First-principles data

Compound & Space group & System & Method & Result \\
\hline
YCo3Ni2 & P6/mmm & double counting: fixed, kelvin: 600 & r²SCAN+DMFT at 600 K with a fixed double counting, paramagnetic & DMFT gap in the paramagnetic phase 0.0 eV \\
Lu2Ru2O7 & Fd-3m & double counting: following, kelvin: 600 & r²SCAN+DMFT at 600 K, paramagnetic & DMFT gap in the paramagnetic phase 0.0 eV; largest persistent on-site moment along one axis in the paramagnetic DMFT solution 1.63 μ_B; maximum instantaneous local moment along a single axis (DMFT) 2.04 μ_B \\
TaCoIr & P6_3/mmc & double counting: fixed, kelvin: 600 & r²SCAN+DMFT at 600 K with a fixed double counting, paramagnetic & DMFT gap in the paramagnetic phase 0.0 eV; DMFT mass enhancement 1.21; DMFT electronic specific heat coefficient per formula unit 5.5 mJ/(mol K²); largest persistent on-site moment along one axis in the paramagnetic DMFT solution 0.17 μ_B; maximum instantaneous local moment along a single axis (DMFT) 1.38 μ_B \\
FeSiB & C2/m & double counting: fixed, kelvin: 600 & r²SCAN+DMFT at 600 K with a fixed double counting, paramagnetic & DMFT gap in the paramagnetic phase 0.0 eV \\